r2SCAN+rVV10 predicts that the reaction O-H* + Hf(NMe2)4 → O-Hf(NMe2)3* + HNMe2 (Hf(NMe2)4 = tetrakis(dimethylamido)hafnium) at a full inhibitor layer of aniline (bound by aniline + OH* → C6H6N* + H2O; 4.3 per nm²) on amorphous InGaZnO<sub>4</sub> with 6.9×10¹⁴ OH/cm² (1.16 nm² supercell) (remark: may be too low, as electrons probably enter the slab's coarsely sampled conduction band; one patch of a glass that a learned potential made; the slab has a lower form) has a reacting H–N bond distance at the saddle point of 1.33 Å, a reacting Hf–O bond distance at the saddle point of 2.14 Å, a reacting O–H bond distance at the saddle point of 1.18 Å and a reacting Hf–N bond distance at the saddle point of 2.39 Å.